According to r2SCAN+rVV10, SF$_6$ on hydroxylated m-HfO$_2$($\bar{1}$11) (2.3 terminal OH, 2.3 bridging OH, 2.3 H$_2$O per nm²) (molecular adsorption, coverage 0.76 nm⁻²) has a deformation energy of the surface of 0.01 eV, a deformation energy of the adsorbate of 0.01 eV, an interaction energy of the deformed adsorbate and surface of -0.40 eV and a nonlocal dispersion term of the adsorption energy of -0.29 eV. At the r2SCAN+rVV10 level, RuCpEt(CO)2 adsorbed on α-cristobalite SiO2(101) with 2.4 OSiMe3 and 2.4 OH per nm² (molecular adsorption, coverage 0.61 nm⁻²) (remark: one of several forms of this termination) shows a deformation energy of the surface of 0.13 eV, a deformation energy of the adsorbate of 0.02 eV, an interaction energy of the deformed adsorbate and surface of -0.71 eV and a nonlocal dispersion term of the adsorption energy of -0.44 eV. According to r2SCAN+rVV10, N$_2$O on β-Si$_3$N$_4$(0001) with surface coverages of 6.0 NH$_2$/nm² and 6.0 NH/nm² (molecular adsorption, coverage 0.67 nm⁻²) has a deformation energy of the surface of 0.01 eV, a deformation energy of the adsorbate of 0.00 eV, an interaction energy of the deformed adsorbate and surface of -0.27 eV, a nonlocal dispersion term of the adsorption energy of -0.13 eV, a zero-point energy change on adsorption of 0.02 eV and a highest harmonic wavenumber of the adsorbate of 2344 cm-1. According to r2SCAN+rVV10, Hf(NMe2)4 adsorbed on hydroxylated anatase TiO2(001), with 4.7 terminal OH per nm² (molecular adsorption, coverage 0.78 nm⁻²) (remark: the real surface's reconstruction is left out; at best metastable, as a reacted form is lower in r2SCAN+rVV10) has a deformation energy of the surface of 3.04 eV, a deformation energy of the adsorbate of 3.17 eV, an interaction energy of the deformed adsorbate and surface of -8.31 eV and a nonlocal dispersion term of the adsorption energy of -1.26 eV. At the r2SCAN+rVV10 level, H$_2$O on the 2×1 reconstructed Si(100) surface terminated by one F per dimer atom (molecular adsorption, coverage 0.85 nm⁻²) shows a deformation energy of the surface of 0.02 eV, a deformation energy of the adsorbate of 0.01 eV, an interaction energy of the deformed adsorbate and surface of -0.63 eV, a nonlocal dispersion term of the adsorption energy of -0.13 eV, a zero-point energy change on adsorption of 0.07 eV and a highest harmonic wavenumber of the adsorbate of 3831 cm-1. According to r2SCAN+rVV10, H$_2$ adsorbed on a bare NiSi(010) slab, Pnma convention with the shortest lattice constant along b (molecular adsorption, coverage 0.89 nm⁻²) (remark: the thin slab distorts; the surface is metastable, as it has a lower form) has a deformation energy of the surface of 0.11 eV, a deformation energy of the adsorbate of 0.09 eV, an interaction energy of the deformed adsorbate and surface of -0.53 eV, a nonlocal dispersion term of the adsorption energy of -0.06 eV, a zero-point energy change on adsorption of 0.13 eV and a highest harmonic wavenumber of the adsorbate of 3290 cm-1. At the r2SCAN+rVV10 level, iPrOH adsorbed on fluorinated α-Al2O3(0001), with 15.3 bridging F per nm² (molecular adsorption, coverage 0.73 nm⁻²) shows a deformation energy of the surface of 0.03 eV, a deformation energy of the adsorbate of 0.00 eV, an interaction energy of the deformed adsorbate and surface of -0.37 eV and a nonlocal dispersion term of the adsorption energy of -0.22 eV. At the r2SCAN+rVV10 level, propane adsorbed on bare Cu(111) (coverage 1.14 per nm², intact) shows a deformation energy of the surface of 0.00 eV, a deformation energy of the adsorbate of 0.01 eV, an interaction energy of the deformed adsorbate and surface of -0.41 eV and a nonlocal dispersion term of the adsorption energy of -0.27 eV. At the r2SCAN+rVV10 level, NF3 adsorbed on bare θ-TaN(0001), ending in Ta (coverage 1.12 per nm², intact) (remark: the surface is metastable, as it has a lower form; at best metastable, as a reacted form is lower in r2SCAN+rVV10) shows a deformation energy of the surface of 0.04 eV, a deformation energy of the adsorbate of 0.02 eV, an interaction energy of the deformed adsorbate and surface of -0.61 eV, a nonlocal dispersion term of the adsorption energy of -0.24 eV, a zero-point energy change on adsorption of 0.00 eV and a highest harmonic wavenumber of the adsorbate of 777 cm-1. According to r2SCAN+rVV10, C$_2$H$_4$ on p(2×2)-O/Ru(0001), 0.25 ML O in hcp hollows (molecular adsorption, coverage 0.99 nm⁻²) has a deformation energy of the surface of 0.20 eV, a deformation energy of the adsorbate of 0.44 eV, an interaction energy of the deformed adsorbate and surface of -1.97 eV, a nonlocal dispersion term of the adsorption energy of -0.34 eV, a zero-point energy change on adsorption of 0.06 eV and a highest harmonic wavenumber of the adsorbate of 3206 cm-1. At the r2SCAN+rVV10 level, Co(CO)$_3$(NO)/Ge(100)-p(2×2), clean surface with buckled dimers (molecular adsorption, coverage 0.78 nm⁻²) shows a deformation energy of the surface of 0.48 eV, a deformation energy of the adsorbate of 1.42 eV, an interaction energy of the deformed adsorbate and surface of -2.99 eV and a nonlocal dispersion term of the adsorption energy of -0.39 eV. According to r2SCAN+rVV10, Hf(NMe2)4 adsorbed on bare AlN(10-10) (molecular adsorption, coverage 0.59 nm⁻²) (remark: partly dissociated, with a bond stretched by over 18%) has a deformation energy of the surface of 1.87 eV, a deformation energy of the adsorbate of 5.13 eV, an interaction energy of the deformed adsorbate and surface of -12.75 eV and a nonlocal dispersion term of the adsorption energy of -1.12 eV.